DFT results

AgLi4 (No. 87) was studied in r²SCAN, where its formation energy equals -0.1 eV atom⁻¹.